Computed values

## C14 Laves phase ZrRe₂, neutral Re vacancy defect (site 2 of 2), 36-atom cell, Zr-rich growth conditions
PET-MAD-S 1.6 (machine-learned potential) results
E_f: 1.73 eV

## CuAl₄ in Immm, neutral Al vacancy defect (next to 11 Al and 1 Cu), 35-atom cell, Al-rich growth conditions
optB88-vdW results
remark: doubtful: it includes the strain energy of another functional's geometry
E_f: 0.11 eV

## PbCdSeTe in R3m, neutral Te vacancy defect, +3% biaxial strain in the (0001) plane of the ordered structure, 28-atom supercell, referenced to the pure elements
PBEsol results
E_f: 1.77 eV

## α-elemental tin in Fd-3m, neutral interstitial Cu atom, 32-atom host supercell, chemical potentials taken from the elemental phases
PBEsol results
remark: doubtful
E_f: 1.25 eV

## fluorite-type cobalt disilicide, neutral Si vacancy defect, 24-atom cell, Si-rich growth conditions
r2SCAN results
remark: doubtful: it includes the strain energy of another functional's geometry
E_f: 2.67 eV

## Ba₂ZrSnO₆ in P4/mmm, neutral Ba vacancy defect, 30-atom host supercell, chemical potentials taken from the elemental phases
PBEsol results
remark: doubtful
E_f: 9.07 eV

## pyrite-type NiAs2 in Pa-3, neutral Ni-on-As antisite, 24-atom cell, As-rich
PBE results
E_f: 2.23 eV

## ordered Ge₀.₅Si₀.₅O₂ in Cc, neutral Ge vacancy defect (site 1 of 2), 24-atom host supercell, chemical potentials taken from the elemental phases
PBE results
E_f: 11.57 eV

## Mg₂Zn₂SiGeS₈ in C2/m, neutral S vacancy defect (next to 1 Mg, 1 Si and 2 Zn), 28-atom host supercell, chemical potentials taken from the elemental phases
PBEsol results
E_f: 1.24 eV

## ordered Sn₀.₇₅Si₀.₂₅S₂, neutral S vacancy defect (site 2 of 3) in a sheet, 24-atom host supercell, chemical potentials taken from the elemental phases
rev-vdW-DF2 results
remark: doubtful: it includes the strain energy of another functional's geometry
E_f: 1.32 eV

## orthorhombic ruthenium diboride, neutral B vacancy defect, 24-atom cell, B-rich growth conditions
revTPSS results
remark: doubtful: it includes the strain energy of another functional's geometry
E_f: 1.41 eV

## pyrite-type silicon diarsenide, neutral Si interstitial, 24-atom cell, As-rich growth conditions
PBE results
E_f: 1.87 eV

## WMo₅ in P4/mmm, neutral interstitial C atom, 24-atom cell, Mo-rich growth conditions
WC results
remark: doubtful: it includes the strain energy of another functional's geometry
E_f: 1.91 eV

## W3Ge2Si4 in Fmm2, neutral Ge-on-W antisite (next to 2 Ge and 8 Si), 27-atom cell, from the pure elements
PBE results
E_f: 4.33 eV

## MnFePd₆ in Fm-3m, neutral Pd vacancy defect, 32-atom host supercell, chemical potentials taken from the elemental phases
rVV10 results
E_f: 1.50 eV

## SrPbTi2O6 in Pmm2, neutral O interstitial, 30-atom cell, from the pure elements
MACE-MPA-0 (machine-learned potential) results
E_f: 0.89 eV

## Fe₄Co in I4/m, neutral Co vacancy defect, 25-atom cell, Co-rich growth conditions
PBE results
E_f: 2.21 eV

## Nb₂C (niobium hemicarbide) in P-3m1, neutral C vacancy defect, (0001) biaxial strain ε = -1%, 27-atom cell, Nb-rich limit
r2SCAN results
E_f: 1.29 eV

## ordered InP₀.₅Sb₀.₅ in P3m1, neutral antisite Sb on the In sublattice (next to 1 P and 3 Sb), 36-atom host supercell, chemical potentials taken from the elemental phases
r2SCAN results
remark: doubtful
E_f: 1.74 eV

## In₃Ga₂P₄As in Cm, neutral antisite As on the P sublattice (site 3 of 4), 30-atom host supercell, chemical potentials taken from the elemental phases
MACE-MPA-0 (machine-learned potential) results
E_f: 0.11 eV

## InGa₂P₃ in Cm, neutral Ga vacancy defect, 30-atom host supercell, chemical potentials taken from the elemental phases
PBEsol results
E_f: 4.31 eV

## Si₄Ge₃C in P-43m, neutral Ge vacancy defect, 32-atom host supercell, chemical potentials taken from the elemental phases
PBE results
E_f: 1.80 eV

## TiHfCN in P4/mmm, neutral N-on-C antisite, under -1% of biaxial strain in the (001) plane (on the ordered crystal's own axes), 32-atom cell, from the pure elements
PBEsol results
E_f: -1.84 eV

## MnPd in P4/mmm, neutral Mn vacancy defect, 32-atom cell, Pd-rich growth conditions
PBEsol results
E_f: 1.31 eV

## La2TiBiO6 in R3, neutral La vacancy (site 2 of 2), 30-atom cell, from the pure elements
PET-OMat-S (machine-learned potential) results
E_f: 3.90 eV

## SiO₂ (silicon(IV) oxide) in I4/mcm, neutral Si vacancy defect, 24-atom cell, Si-rich growth conditions
PBE results
remark: doubtful: it includes the strain energy of another functional's geometry
E_f: 12.30 eV

## GeSi₃C₃Sn in P3m1, neutral C vacancy defect (site 1 of 3), 32-atom host supercell, chemical potentials taken from the elemental phases
LDA results
E_f: 2.60 eV

## CdZn₃S₂Se₂ in P3m1, neutral Se vacancy defect (next to 3 Cd and 1 Zn), 32-atom host supercell, chemical potentials taken from the elemental phases
SevenNet-l3i5 (machine-learned potential) results
E_f: 1.68 eV

## ZrSeTe in P3m1, neutral Zr vacancy, 27-atom cell, from the pure elements
SevenNet-l3i5 (machine-learned potential) results
remark: doubtful: it includes the strain energy of another functional's geometry
E_f: 4.38 eV

## BaSrTi2O6 in R3m, neutral Ti vacancy (site 1 of 2), 30-atom cell, from the pure elements
SevenNet-l3i5+D3(BJ) (machine-learned potential) results
E_f: 14.23 eV

## Nb3Te4 in P63/m, neutral Te-on-Nb antisite, 28-atom cell, Nb-rich
PW91 results
remark: doubtful: it includes the strain energy of another functional's geometry
E_f: 3.17 eV

## elemental silicon-XII, neutral vacancy (site 1 of 2), 32-atom host supercell, chemical potentials taken from the elemental phases
optB88-vdW results
remark: doubtful: it includes the strain energy of another functional's geometry
E_f: 2.52 eV